Simulation summary

Formula; System; Theory; Remark; Energy of mixing from Hf2VSe6 and Zr2VSe6 as such sheets [meV/atom]
VZrHfSe6; two-dimensional (2D) nanosheet; DFT-LDA; doubtful: it includes the strain energy of another functional's geometry; -0.152